Computed values

With r2SCAN, we obtain for a dilute solid solution of titanium in LaIrSi (P2₁3, No. 198) (remark: it replaces Si; with a chemical potential of -1.7 eV for the replaced atom) a heat of solution from its element of 0.49 eV.
Calculations on a V_O center in MgSO₄ (Cmcm, No. 63) (8g position, fractional coordinates 0.23, 0.46, 0.25, growth environment where the defect forms most readily) with r2SCAN with HSE06 band edges (remark: further charges may be stable) yield a formation energy with Fermi level at valence band top (charge +2) of -1.06 eV, a formation energy with Fermi level at valence band top (charge +1) of -0.44 eV and a formation energy with Fermi level at valence band top (charge 0) of 1.43 eV.
With r2SCAN, we obtain for the (001) surface of BaUTiO6 (P21/c) (ending in O over TiO) a surface energy of 0.9 J/m2.
Calculations on the (001) face of Sr₂MnMoO₆ (I4/m, No. 87) (top layer half a layer of Sr, then O) with r2SCAN+U yield a tensile surface stress averaged over directions of -1.9 N/m.
Calculations on the (110) face of fluorite EuF₂ (top layer half a layer of EuF₂, then EuF₂) with r2SCAN yield a surface energy of 0.6 J/m2.
With r2SCAN, we obtain for the (110) face of Zn₂Ge₃O₈ (P4₃32, No. 212) (top layer half a layer of Ge₄O₄, then 2 O) an outer atoms move out from slab middle (Ge) of -0.56 Å and an outer atoms move out from slab middle (O) of -0.01 Å.
Calculations on a N_S center in AgScP₂S₆ (P-31c, No. 163) (growth conditions giving the lowest defect formation energy) with r2SCAN+rVV10 with HSE06 band edges (remark: further charges may be stable) yield a formation energy with Fermi level in mid gap of 1.50 eV.
Calculations on a Siᵢ center in CuSi₂P₃ (Cc, No. 9) with r2SCAN with HSE06 band edges (remark: further charges may be stable) yield a transition level above valence band (+2/+1) of 0.70 eV, a transition level below conduction band (+2/+1) of 0.28 eV, a transition level above valence band (+1/0) of 0.77 eV and a transition level below conduction band (+1/0) of 0.21 eV.
Calculations on the Zr_Ga-F_O associate in beta-Ga₂O₃ (C2/m, No. 12) with PBE0 yield a binding energy (positive if they attract) (F_O(+1) + Zr_Ga(+1) → F_O–Zr_Ga(+2)) of -0.60 eV.
Calculations on interstitial H in La2O2(SO4) (C2/c) with r2SCAN with HSE06 band edges yield a transition level above valence band (+1/-1) of 4.32 eV and a transition level below conduction band (+1/-1) of 2.48 eV.
With RPA+ on HSE06's orbitals, we obtain for interstitial Ta diffusion in zinc-blende InP (4+ charge state, unpaired electrons: 1) a migration barrier (in all three dimensions) of 1.83 eV.
Calculations on the (001) face of monoclinic VO₂ (P2₁/c, No. 14) (top layer 2 O, then V) with r2SCAN yield a work function of 5.2 eV. Experimentally, VO2 (P21/c) has a work function of 4.81 eV.